DFT results

Crystal, Case, Functional, Remark, Result
clean Mo(110) surface, "surface Mo atom (bonded to 10 Mo, and to Cl and Al of the adsorbate; 0.1 Å above the adsorbate-free surface's top heavy atom; one of 2 alike) beside reacted AlCl3 (split into AlCl (on Mo) and 2 × Cl (on Mo)), coverage 0.89 × 10¹⁴ cm⁻²", RPBE ΔSCF on r2SCAN+rVV10 geometries, "its lab check passed, but had no case like this; other products may be lower", BE(Mo 3d5/2) relative to the Fermi edge with single-line experimental calibration 227.67 eV; molybdenum 3d5/2 core-electron binding energy shift (ΔCEBE) from the same level in the substrate -0.22 eV
Si(110):H with a single H on every topmost Si atom, "Mo atom (in ClMoO2; bonded to 2 O and Cl, and to Si of the surface) of the adsorbed product of the step Si-H* + MoO2Cl2 → Si-MoO2Cl* + HCl, coverage 0.80 × 10¹⁴ cm⁻²", r2SCAN ΔSCF on r2SCAN+rVV10 geometries, "its lab check passed, but had no case like this; its calibration, in a metal, may not carry over; the product may have lower forms; less sure, as electrons probably drifted into a level that the hole pulls down; less sure for a transition metal in a compound", binding energy Eb of the molybdenum 3d5/2 level with respect to the vacuum level of the surface without adsorbates (calibrated to one measured line) 235.43 eV